Within PBEsol on r2SCAN geometries, the mean line of the regular O atoms 3 to 5.5 Å from the metal in the amorphous Al2O3 in a stack of amorphous Al2O3 between W(110) electrodes (remark: one small model of the interface; the stack has a lower, rebuilt form) is found to have an RMS deviation of per-atom initial-state O 1s shifts from their mean of 0.39 eV.
Within DFT (r2SCAN), RuSi in Pm-3m (in tension along [110], other stresses relaxed) is found to have a lateral strain normal to both the tensile axis and [001] at 1% elongation of -0.6 %, a lateral strain normal to both the tensile axis and [001] at 2.5% elongation of -1.3 % and a lateral strain normal to both the tensile axis and [001] at 5% elongation of -2.4 %.
Within rev-vdW-DF2, the band of the symmetric Ge-H stretch of GeH2 bonded to Ge and Si (one mode per cell) at the reacting site after the step Ge2H6(g) → Ge2H5* + H* (at neighbouring atoms of two dimers in one row (bare Si and bare Si)) on clean Si(001)-2×1 (2.4 nm² cell) (remark: the product may have lower forms) is found to have a bond length averaged over the stretching bonds of 1.542 Å.
Within ωB97M-V//ωB97X-D3(BJ), the gas-phase dissociation PEt⁻ → P⁻ + C2H5 (remark: not checked against measurements) is found to have an energy change on dissociation at 0 K of 2.64 eV.
Within scalar-relativistic Hartree-Fock, an isolated Y⁰–Ta⁰ atom pair (lowest electronic state found, head-on collision, by centre-of-mass energy) (remark: not checked against measurements) is found to have a r_min at 300 eV of 0.941 Å, a r_min at 1000 eV of 0.696 Å and a r_min at 3000 eV of 0.514 Å.
A sodium interstitial defect in 3R-InSe was studied in hybrid DFT (HSE06), where its r_min(Na–Se), charge state q = +1 equals 2.84 Å.
the asymmetric 33.6° grain boundary (-2 -13 5)/(-3 -3 2) (Σ33) in fcc Au was studied in LAK + Landauer transport (remark: the same calculation in r2SCAN missed its lab check; a form of nearly equal energy has another resistance), where its area-normalized resistance equals 0.273 fΩ m², its electron reflection coefficient R (mean), (2̄ 1̄3 5) side incidence equals 20.5 %, its electron reflection coefficient R (mean), (3̄ 3̄ 2) side incidence equals 18.0 % and its G/A (Landauer) equals 0.7051 ×10¹⁵ S/m².
Within DFT (r2SCAN), an O atom (bonded to 1 In, 1 Ga and 1 Zn; to 1 In, 1 Ga and 2 Zn without the defect; 2.40 Å from the defect) at an O vacancy holding two H (charge 0; as two H on metals; the missing O was bonded to 1 In, 1 Ga and 1 Zn; nearest metals Ga at 1.9 Å, Zn at 2.3 Å, In at 2.5 Å, Ga at 2.8 Å and Ga at 3.1 Å) in a-InGaZnO₄ (remark: such values missed their lab check; a learned potential made the glass; includes a lasting rearrangement of the glass) is found to have a nuclear quadrupole coupling constant C_Q of ¹⁷O of 5.31 MHz and a η (EFG) of 0.20.
Within HSE06 on r2SCAN geometries, a Zn atom (neighbours O at 1.92, 1.96 and 1.98 Å; H at 1.68 Å; nearest metal Zn at 2.89 Å; 1.68 Å from the defect) at an O vacancy holding one H (charge -1; as H on metal; the missing O was bonded to 1 In and 2 Zn; nearest metals Zn at 1.9 Å, Zn at 1.9 Å, In at 2.5 Å, Zn at 3.0 Å and Ga at 3.1 Å) in amorphous oxide with a metal composition of In:Ga:Zn = 1:1:4 (remark: such values missed their lab check; a learned potential made the glass; metals trap two of the electrons, and in HSE06 such forms are almost never as stable as charge +1; includes a lasting rearrangement of the glass) is found to have a zinc-67 quadrupolar coupling C_Q of 7.0 MHz and a η (EFG) of 0.06.
The band of the bend of SiH bonded to two Ge and Si (2 modes per cell) at the reacting site after the step SiH2Cl2(g) → SiHCl2* + H* (at the two atoms of one dimer (bare Si and bare Si)) on clean Si0.5Ge0.5(001)-2×1 (2.5 nm² cell) was studied in rev-vdW-DF2 (remark: the product may have lower forms), where its intensity-weighted harmonic frequency ΣI_iω_i/ΣI_i equals 579 cm-1.
Within hybrid DFT (HSE06), Bi-substituted m-phase ZrO₂ (P21/c) with a Bi cation fraction of 6.25% and a compensating O-vacancy fraction of 1.56% (stress-free, one quasi-random Zr30Bi2O63 cell) (remark: not checked against measurements) is found to have a shortest axis of the pseudocubic unit cell of 5.167 Å, an intermediate pseudocubic lattice parameter of 5.235 Å and a max(apc, bpc, cpc) of 5.340 Å.
Within B3LYP-D4/C-PCM, the intermediate in the aqueous oxidation of the Si-Si bond of SiH2(OH)-SiH2BH3⁻ (a cluster model of boron-doped silicon) by HO2⁻ (3 further explicit waters, etchant at 1 mol/L, multistep oxidation; at this point: adduct) (remark: continuum solvation is poor at so high a charge) is found to have a Si–Si distance to the leaving group of 2.374 Å.
Within rev-vdW-DF2, gaseous Rh(C11H18P)(CO) (C11H18P has SMILES CCP(CC)CCc1cc[cH-]c1) (from the crystal with space group Pna21, 4 formula units per primitive cell) is found to have a dipole moment of 4.71 D, an average Rh–C bond length of 2.212 Å and an average Rh–P bond length of 2.210 Å.
Within transition-state theory on r2SCAN+rVV10, the reaction [C2F3O2]* + HfCl4 → Cl* + [C2F3O2]HfCl3 at a full inhibitor layer of CF3COOH (bound by CF3COOH + NH2* → C2O2F3* + NH3; 3.4 per nm²), less one molecule per cell, on amorphous Si3N4 with 4.3 NH2 and 4.3 NH per nm² (1.16 nm² cell, gas at 10 Pa) (remark: not checked against measurements; its edge-sharing tetrahedra may be unusually reactive; one patch of a glass that a learned potential made; the slab has a lower form; with estimated vibrations) is found to have a lg(r_net / s⁻¹) per site, competing pathways excluded, T = 150 °C of -12.7, a lg(r_net / s⁻¹) per site, competing pathways excluded, T = 250 °C of -10.5 and a lg(r_net / s⁻¹) per site, competing pathways excluded, T = 350 °C of -9.0.
Within ωB97M-V//ωB97X-D3(BJ), the gas-phase dissociative electron attachment e⁻ + Mo(CNMe) → Mo⁻ + CNMe (CNMe: methyl isocyanide) (remark: not checked against measurements; a ground state's spin is unsure) is found to have a thermodynamic energy threshold E_thr at 0 K of -0.14 eV.
pseudomorphic Re/Ir(100) (1 monolayer) was studied in r2SCAN+rVV10, where its WF equals 5.40 eV, its d_min(first layer–Ir_sub) equals 2.64 Å, its first-layer Bader charge per atom equals 0.26 e, its abs(μ_spin) per atom (Hirshfeld, top layer) equals 0.00 μ_B and its d-band center of the top layer relative to the Fermi level equals -0.98 eV.
Within LAK on r2SCAN geometries, an In atom (neighbours O at 2.04, 2.09, 2.10, 2.19 and 2.28 Å; nearest metal Ga at 3.10 Å; 5.02 Å from the defect) at an O vacancy holding one H (charge 0; as H on metal; the missing O was bonded to 3 Ga; nearest metals Ga at 1.8 Å, Ga at 1.8 Å, Ga at 2.0 Å, Ga at 3.5 Å and Zn at 3.5 Å) in amorphous oxide with a metal composition of In:Ga:Zn = 1:3:2 (remark: not checked against measurements; a learned potential made the glass; it may ionize in a larger cell; the isotropic part lacks core polarization; this form is never the stable one in HSE06) is found to have an isotropic hyperfine constant A_iso of ¹¹⁵In of 182 MHz, a ¹¹⁵In hyperfine interaction along the principal axis of weakest coupling of 178 MHz, a ¹¹⁵In hyperfine coupling tensor principal component (intermediate in magnitude) of 179 MHz and a principal hyperfine parameter Aii of ¹¹⁵In (largest in magnitude) of 189 MHz.
dissociation of surface-bound cyclo[C(CH₂CH₃)(SiCl₃)CHCHCHCH] into cyclo[C(CH₂CH₃)(SiCl₂)CHCHCHCH]* and Cl* on NiSi₂(111) terminated by Si was studied in harmonic transition-state theory on optB88-vdW//rev-vdW-DF2 (remark: the same calculation in rev-vdW-DF2 missed its lab check on barriers), where its log10(k1/s⁻¹), forward step, T = 200 °C equals 0.3, its log10(k1/s⁻¹), forward step, T = 300 °C equals 2.6, its log10(k1/s⁻¹), forward step, T = 400 °C equals 4.2, its log10 of the site-normalized backward rate constant in s⁻¹ at unit coverages, 300 °C equals -4.8 and its log10 of the reaction probability per gas-surface collision at 300 °C equals -7.7.
Within ωB97M-V//ωB97X-D3(BJ), gaseous CF3O (name: trifluoromethoxy radical) is found to have an O 2p character of the vertically ionized orbital of 83 %, a F 2p character of the vertically ionized orbital of 16 % and a r_rms (ionized orbital, vertical ionization) of 1.1 Å.
acetic acid adsorbed on bare β-Ga2O3(010) (coverage 0.73 per nm², intact) was studied in RPBE-D3//r2SCAN+rVV10 (remark: the surface is metastable, as it has a lower form; at best metastable, as a reacted form is lower in r2SCAN+rVV10; a bond of the surface opens), where its binding energy to the surface (negative if bound) equals -1.49 eV.
gaseous SiClBrI2 (name: bromochlorodiiodosilane) was studied in ωB97M-V without VV10//ωB97X-D3(BJ), where its dipole moment equals 0.42 D.
Within PBEsol on HSE06 geometries, phosphorus substituting for oxygen in monoclinic HfO₂ (charge 0, spin 1/2, on the O site with 3 Hf at a mean 2.08 Å, about C1 symmetry, nucleus: O with 4 Hf at 2.16 to 2.24 Å, 2.76 Å from the atom with the most spin) (remark: this charge is never the stable one) is found to have a ¹⁷O A_iso of -34.4 MHz, an A_dip(¹⁷O) (A∥ = A_iso + 2A_dip) of -10.5 MHz, a ¹⁷O quadrupole coupling constant of -0.58 MHz and a local spin population from Voronoi analysis of 0.079 electrons.
the surface reaction MoCl₅(ads) + SiI₃(ads) → MoCl₄(ads) + SiClI₃(ads) on Si-terminated Mo₃Si(110) was studied in harmonic transition-state theory on optB88-vdW//rev-vdW-DF2 (remark: the same calculation in rev-vdW-DF2 missed its lab check on barriers), where its common logarithm of the rate constant of the forward reaction in s⁻¹ per site, at 200 °C and unit coverages equals 4.9, its common logarithm of the rate constant of the forward reaction in s⁻¹ per site, at 300 °C and unit coverages equals 6.2, its common logarithm of the rate constant of the forward reaction in s⁻¹ per site, at 400 °C and unit coverages equals 7.2 and its log10 of the site-normalized backward rate constant in s⁻¹ at unit coverages, 300 °C equals 4.2.
The reaction Ge2H6(g) → GeH3* + GeH3* (dissociative adsorption) at the two atoms of one dimer (bare Ge and bare Ge) on H-passivated Ge₀.₈₇₅Sn₀.₁₂₅(001)-2×1, except at the reaction site, pseudomorphic to Ge with −1.9% in-plane strain (2.56 nm² cell) was studied in RPBE//r2SCAN+rVV10 (remark: not checked against measurements; one random arrangement of the alloy), where its adsorption energy before reaction, E(adsorbed) − E(separated) equals 0.27 eV and its energy of the product relative to the separated reactants equals -1.05 eV.